Computed values

formula, case, method, quadrupole coupling constant CQ(²⁷Al) [MHz], Voronoi spin population of the atom [electrons]
wurtzite AlN, "complex formed by a Ca atom occupying an Al lattice site and a Zn atom occupying an Al lattice site, charge 0, spin 1, about C1 symmetry, nucleus: Al with 4 N at 1.86 to 1.89 Å, 3.99 Å from the atom with the most spin", r2SCAN on HSE06 geometries, -3.42, -0.003